* rhombohedral Pt-Ni-Al compound PtNi$_3$Al$_4$ [R3]: MACE-MPA-0 (machine-learned potential) elastic stiffness coefficient c$_{44}$ 79.53 GPa, Poisson's ratio (Hill) 0.305, speed of sound (longitudinal, polycrystalline) 5.872 km s⁻¹, transverse acoustic velocity v$_T$ in polycrystalline form 3.110 km s⁻¹, elastic-constant Debye temperature T$_D$ 440.1 K
* Na [Im-3m]: WC elastic stiffness coefficient c$_{44}$ 6.22 GPa, Poisson's ratio (Hill) 0.337 [measured: C44 4.19 GPa (cubic, single crystal, 299 K), Poisson's ratio 0.342 (bcc)]
* tetragonal InAgO (indium silver oxide) [P4/mmm]: MACE-MPA-0 (machine-learned potential) elastic stiffness coefficient c$_{44}$ 1.28 GPa
* trigonal GaAlP$_2$ (gallium aluminum phosphide) [P3m1]: PET-OMAD-S (machine-learned potential) elastic stiffness coefficient c$_{44}$ 35.27 GPa
* rhombohedral Ti-Mo compound TiMo$_3$ [R$\bar{3}$m]: MACE-MPA-0 (machine-learned potential) elastic stiffness coefficient c$_{44}$ 105.2 GPa, Poisson's ratio (Hill) 0.346, speed of sound (longitudinal, polycrystalline) 6.421 km s⁻¹, transverse acoustic velocity v$_T$ in polycrystalline form 3.112 km s⁻¹, elastic-constant Debye temperature T$_D$ 414.3 K
* trigonal Pb$_3$C$_2$Ge [P3m1]: PET-OMAD-S (machine-learned potential) elastic stiffness coefficient c$_{44}$ 12.68 GPa
* hexagonal InScO$_3$ (indium scandium oxide) [P6$_3$/mmc]: PET-MAD-S 1.6 (machine-learned potential) elastic stiffness coefficient c$_{44}$ 66.42 GPa, Poisson's ratio (Hill) 0.333, speed of sound (longitudinal, polycrystalline) 6.818 km s⁻¹, transverse acoustic velocity v$_T$ in polycrystalline form 3.413 km s⁻¹, elastic-constant Debye temperature T$_D$ 487.6 K
* cubic TiSi$_3$Ge$_4$ [P$\bar{4}$3m]: DFT (PBE) elastic stiffness coefficient c$_{44}$ 25.93 GPa, Poisson's ratio (Hill) 0.342, speed of sound (longitudinal, polycrystalline) 5.096 km s⁻¹, transverse acoustic velocity v$_T$ in polycrystalline form 2.495 km s⁻¹, elastic-constant Debye temperature T$_D$ 292.4 K